PtGe2 (space group Fm-3m, #225) / linear response in PBEsol / electron-phonon coupling constant: 0.70
Nb6SnSb (space group Pm-3, #200) / linear response in r2SCAN / electron-phonon coupling constant: 1.37
MoGaGe (space group I4mm) / linear response in PBEsol / electron-phonon coupling constant: 0.49
YPd2In (space group Fm-3m, #225) / linear response in PBEsol / electron-phonon coupling constant: 0.59
LaRu3B2 (space group P6/mmm) / linear response in PBEsol / electron-phonon coupling constant: 0.63
LaPtIn (space group P-62m, #189) / linear response in r2SCAN / electron-phonon coupling constant: 0.59
NaBa3N (space group P6_3/mmc, #194) / linear response in r2SCAN / electron-phonon coupling constant: 0.24
RhPt4SnP (space group P4/mmm, #123) / linear response in PBEsol / electron-phonon coupling constant: 0.13
LiAl2 (space group I4/mmm, #139) / linear response in PBEsol / electron-phonon coupling constant: 0.45
L12 YAl3 / linear response in PBEsol / electron-phonon coupling constant: 0.25
Ti2RhB2 (space group Cmmm) / linear response in PBEsol / electron-phonon coupling constant: 0.43
PbNbS2 (space group P6_3/mmc, #194) / linear response in PBEsol / electron-phonon coupling constant: 0.29
BaSr2Ca (space group Fm-3m, #225) / linear response in PBEsol / electron-phonon coupling constant: 0.15
Sr2Rh2Ir3B4 (space group F222, #22) / linear response in PBEsol / electron-phonon coupling constant: 0.68
Sc2Mg3Ru (space group P4/mmm, #123) / linear response in PBEsol / electron-phonon coupling constant: 0.22
TiCuSn (space group P6_3mc, #186) / linear response in PBEsol / electron-phonon coupling constant: 0.25
LiTa2Se4 (space group P-3m1) / linear response in PBEsol / electron-phonon coupling constant: 0.63
RaNbO3 (space group Pm-3m) / linear response in r2SCAN / electron-phonon coupling constant: 0.21
YMgTl2 (space group Fm-3m, #225) / linear response in PBEsol / electron-phonon coupling constant: 0.89